| Formula | Space group | Functional | Heat of formation [eV atom⁻¹] |
|---|---|---|---|
| ScZrGe | #129 | DFT-r2SCAN | -0.75 |
| Li3Sr2TaN4 | #58 | DFT-r2SCAN | -1.09 |
| BaMg2Sn2 | #129 | DFT-r2SCAN | -0.58 |
| V4Ir5Zn | #123 | DFT-r2SCAN | -0.53 |